DFT results

Task: estimate the DD-PBE0 on HSE06 geometries result for a F–Sc defect pair (F$_\text{O}$–Sc$_\text{Mg}$) in MgO (charge +1, spin 1/2, about C2v symmetry, nucleus: O with 5 Mg at 2.04 to 2.13 Å and 1 Sc at 2.20 Å, 2.2 Å from the atom with the most spin, mean of 2 alike).
Answer: isotropic hyperfine parameter a for ¹⁷O -0.01 MHz, ¹⁷O anisotropic hfi parameter (A∥ − a)/2 -4.73 MHz, ¹⁷O quadrupolar coupling constant C$_{Q}$ -0.49 MHz and net unpaired spin inside the atomic Voronoi polyhedron 0.042 electrons

Task: estimate the PBEsol on HSE06 geometries result for Si on Hf's site next to Si on Hf's site in HfO2 (Pca21) (charge +1, spin 1/2, about C1 symmetry, nucleus: O with 1 Si at 1.65 Å and 2 Hf at 2.17 to 2.31 Å, 2.53 Å from the atom with the most spin) (remark: a lower, rearranged state exists; the electron may be partly the host's own).
Answer: isotropic hyperfine parameter a for ¹⁷O -14.9 MHz, ¹⁷O anisotropic hfi parameter (A∥ − a)/2 -15.8 MHz, ¹⁷O quadrupolar coupling constant C$_{Q}$ -3.77 MHz and net unpaired spin inside the atomic Voronoi polyhedron 0.098 electrons

Q: What does PBEsol on HSE06 geometries give for an Y–Zn defect pair (Y$_\text{Al}$–Zn$_\text{Al}$) in alpha-Al$_{2}$O$_{3}$ (R-3c, no. 167) (charge +2, spin 3/2, about C1 symmetry, nucleus: O with 2 Al at 1.89 to 1.90 Å, 1 Zn at 2.05 Å and 1 Y at 2.12 Å, 2.61 Å from the atom with the most spin) (remark: the ground state is unsure)?
A: The isotropic hyperfine parameter a for ¹⁷O is -14.7 MHz, the ¹⁷O anisotropic hfi parameter (A∥ − a)/2 is -10.4 MHz and the net unpaired spin inside the atomic Voronoi polyhedron is 0.245 electrons.

Q: What does PBEsol on HSE06 geometries give for a B–O defect pair (B$_\text{Si}$–O$_\text{N}$) in sinoite (Si$_{2}$N$_{2}$O) (charge -1, spin 1/2, about C1 symmetry, nucleus: O with 2 Si at 1.62 to 1.63 Å, part of the defect, 2.8 Å from the atom with the most spin) (remark: this charge is never the stable one)?
A: The isotropic hyperfine parameter a for ¹⁷O is 0.03 MHz, the ¹⁷O anisotropic hfi parameter (A∥ − a)/2 is -0.20 MHz, the ¹⁷O quadrupolar coupling constant C$_{Q}$ is -4.92 MHz and the net unpaired spin inside the atomic Voronoi polyhedron is 0.002 electrons.

Task: estimate the PBEsol on HSE06 geometries result for Ti at the Hf position (Ti$_\text{Hf}$) in tetragonal HfSiO$_{4}$ (I4$_{1}$/amd, no. 141) (charge -2, spin 1, about Cs symmetry, nucleus: O with 1 Si at 1.60 Å, 1 Hf at 2.12 Å and 1 Ti at 2.12 Å, 2.12 Å from the atom with the most spin).
Answer: isotropic hyperfine parameter a for ¹⁷O 6.32 MHz, ¹⁷O anisotropic hfi parameter (A∥ − a)/2 -0.03 MHz, ¹⁷O quadrupolar coupling constant C$_{Q}$ -2.38 MHz and net unpaired spin inside the atomic Voronoi polyhedron 0.044 electrons

Q: What does HSE06 give for a N–Sc defect pair (N$_\text{O}$–Sc$_\text{Zr}$) in baddeleyite (ZrO$_{2}$) (charge +1, spin 1/2, on the O site with 3 Zr at a mean 2.09 Å, about C1 symmetry, nucleus: O with 3 Zr at 2.06 to 2.13 Å, 2.75 Å from the atom with the most spin)?
A: The isotropic hyperfine parameter a for ¹⁷O is -8.32 MHz, the ¹⁷O anisotropic hfi parameter (A∥ − a)/2 is -4.32 MHz, the ¹⁷O quadrupolar coupling constant C$_{Q}$ is -0.87 MHz, the asymmetry of the EFG tensor is 0.28, the net unpaired spin inside the atomic Voronoi polyhedron is 0.025 electrons and the integrated s spin density inside the atomic PAW sphere is 0.001 electrons.

Task: estimate the r2SCAN on HSE06 geometries result for Ni at the Ti position (Ni$_\text{Ti}$) in rutile TiO$_{2}$ (charge -2, spin 1, about D2h symmetry, nucleus: O with 2 Ti at 1.86 to 1.87 Å and 1 Ni at 2.05 Å, 2.05 Å from the atom with the most spin, mean of 4 alike) (remark: in a test radical the isotropic part was over 25% off the all-electron value).
Answer: isotropic hyperfine parameter a for ¹⁷O -20.1 MHz and ¹⁷O anisotropic hfi parameter (A∥ − a)/2 -4.25 MHz

Q: What does HSE06 give for a Fe–Mg defect pair (Fe$_\text{Ga}$–Mg$_\text{Ga}$) in β-Ga$_{2}$O$_{3}$ (C2/m, no. 12) (charge +1, spin 3/2, on the Ga site with 6 O at a mean 2.00 Å and the Ga site with 6 O at a mean 2.00 Å, about C1 symmetry, nucleus: O with 1 Fe at 1.91 Å, 2 Ga at 1.91 to 2.07 Å and 1 Mg at 2.20 Å, 1.91 Å from the atom with the most spin) (remark: the ground state is unsure)?
A: The isotropic hyperfine parameter a for ¹⁷O is -3.31 MHz, the ¹⁷O anisotropic hfi parameter (A∥ − a)/2 is 4.22 MHz, the ¹⁷O quadrupolar coupling constant C$_{Q}$ is -6.26 MHz, the asymmetry of the EFG tensor is 0.68, the net unpaired spin inside the atomic Voronoi polyhedron is -0.019 electrons and the integrated s spin density inside the atomic PAW sphere is 0.001 electrons.

Task: estimate the r2SCAN on HSE06 geometries result for Cd at the Si position (Cd$_\text{Si}$) in α-quartz SiO$_{2}$ (P3$_{2}$21, no. 154) (charge +2, spin 2, about C2 symmetry, nucleus: O with 2 Si at 1.59 to 1.63 Å, 2.47 Å from the atom with the most spin, mean of 2 alike) (remark: a lower, rearranged state exists; the ground state is unsure; in a test radical the isotropic part was over 25% off the all-electron value).
Answer: isotropic hyperfine parameter a for ¹⁷O -2.99 MHz and ¹⁷O anisotropic hfi parameter (A∥ − a)/2 -5.60 MHz

Task: estimate the r2SCAN on HSE06 geometries result for an Al–La defect pair (Al$_\text{Hf}$–La$_\text{Hf}$) in ZrHfO$_{4}$ (Pc, no. 7) (polar orthorhombic phase, Hf and Zr in alternate (001) planes, charge -1, spin 1/2, about C1 symmetry, nucleus: O with 1 Al at 2.00 Å, 1 Hf at 2.08 Å, 1 O at 2.20 Å and 1 Zr at 2.22 Å, 2.2 Å from the atom with the most spin) (remark: this charge is never the stable one; in a test radical the isotropic part was over 25% off the all-electron value).
Answer: isotropic hyperfine parameter a for ¹⁷O -83.3 MHz and ¹⁷O anisotropic hfi parameter (A∥ − a)/2 -58.6 MHz

Task: estimate the r2SCAN on HSE06 geometries result for Fe at the La position (Fe$_\text{La}$) in A-type La$_{2}$O$_{3}$ (charge +2, spin 7/2, about Cs symmetry, nucleus: O with 1 Fe at 1.91 Å and 3 La at 2.61 to 2.85 Å, 1.91 Å from the atom with the most spin) (remark: in a test radical the isotropic part was over 25% off the all-electron value).
Answer: isotropic hyperfine parameter a for ¹⁷O -16.2 MHz and ¹⁷O anisotropic hfi parameter (A∥ − a)/2 2.55 MHz

Task: estimate the DD-PBE0 on HSE06 geometries result for Mn on Ge's site in rutile GeO2 (P42/mnm) (charge -1, spin 2, about D2h symmetry, nucleus: O with 3 Ge at 1.84 to 1.90 Å, 4.4 Å from the atom with the most spin, mean of 2 alike).
Answer: isotropic hyperfine parameter a for ¹⁷O -2.82 MHz, ¹⁷O anisotropic hfi parameter (A∥ − a)/2 -0.23 MHz, ¹⁷O quadrupolar coupling constant C$_{Q}$ 7.56 MHz and net unpaired spin inside the atomic Voronoi polyhedron 0.004 electrons

Task: estimate the HSE06 result for O on C's site next to O on C's site in C (Fd-3m) (charge +1, spin 1/2, about Cs symmetry, nucleus: O with 3 C at 1.50 to 1.53 Å, part of the defect, 2.99 Å from the atom with the most spin).
Answer: isotropic hyperfine parameter a for ¹⁷O -13.0 MHz, ¹⁷O anisotropic hfi parameter (A∥ − a)/2 -0.45 MHz, ¹⁷O quadrupolar coupling constant C$_{Q}$ 15.7 MHz, asymmetry of the EFG tensor 0.00, net unpaired spin inside the atomic Voronoi polyhedron 0.002 electrons and integrated s spin density inside the atomic PAW sphere 0.001 electrons

Q: What does DD-PBE0 on HSE06 geometries give for Ag on Zn's site next to a vacancy of Zn in wurtzite ZnO (P63mc) (charge -2, spin 1/2, about Cs symmetry, nucleus: O with 3 Zn at 1.93 to 1.94 Å and 1 Ag at 2.39 Å, 2.39 Å from the atom with the most spin, mean of 2 alike)?
A: The isotropic hyperfine parameter a for ¹⁷O is -29.0 MHz, the ¹⁷O anisotropic hfi parameter (A∥ − a)/2 is -11.9 MHz, the ¹⁷O quadrupolar coupling constant C$_{Q}$ is 1.28 MHz and the net unpaired spin inside the atomic Voronoi polyhedron is 0.068 electrons.